compound & symmetry & theory & result \\
\hline
La4InTe3 & I4/mmm & DFT (PBEsol) & formation energy -1.3 eV/atom \\
SnPb7S2Se4Te2 & I4/mmm & r2SCAN meta-GGA & ρ_calc 7.615 g/cc; mean NN distance 3.012 angstrom; unit-cell parameter a 6.232 angstrom; unit-cell edge length c 24.75 angstrom; mean Sn–neighbor distance (6 nearest neighbors) 3.074 angstrom; mean Pb–neighbor distance (6 nearest neighbors) 3.114 angstrom \\